Simulation summary

compound & space group & case & functional & remark & equilibrium activation energy for diffusion by the Pd vacancy mechanism, relative to its most stable site (Pd-rich limit) [eV] & Q (V_Pd mechanism, equilibrium, Si-rich, from the most stable site) [eV] \\
\hline
dipalladium silicide (Pd2Si) & P-62m, No. 189 & Li dissolved, element-rich limits at μ_i = μ_i(pure element) or where a vacancy formation energy reaches zero, other compounds neglected & RPBE on r2SCAN geometries & the same calculation in r2SCAN missed its lab check; this route is in doubt & 3.87 & 1.48 \\